DFT results

| crystal | case | functional | result |
|---|---|---|---|
| gaseous MoO2Cl2(py) | name: dichlorodioxo(pyridine)molybdenum | ωB97X-D3(BJ) | largest angle subtended at Mo by Cl and N 168 degrees; smallest ∠(Cl–Mo–O) 102 degrees; largest angle subtended at Mo by Cl and O 122 degrees; angle subtended at Mo by N and O 84 degrees; angle subtended at Mo by two O atoms 110 degrees |
| gaseous MoCl3(NCMe) | name: (acetonitrile)trichloromolybdenum | ωB97X-D3(BJ) | largest angle subtended at Mo by Cl and N 157 degrees |
| gaseous MoCl3(NMe2)⁻ | quartet, anion of: trichloro(dimethylamido)molybdenum | ωB97X-D3(BJ) | largest angle subtended at Mo by Cl and N 126 degrees |